{"formula": "an α-In2Se3-type monolayer of GaInS3 (S-Ga-S-In-S from the bottom)", "case": "relaxed from a polar start, fourfold metal below and sixfold above", "xc": "r²SCAN+rVV10", "remark": "not checked against measurements", "valence-band maximum (VBM) at Γ vs. vacuum above the slab [eV]": -7.210, "conduction band minimum at Γ relative to the top vacuum level [eV]": -5.860}